Q: What does PBEsol give for the (010) surface of Sc3Hf2NbN6 (C2/m) (9.4 Å film)?
A: The density of states within about 0.2 eV of the Fermi level is 0.548 states/eV per atom.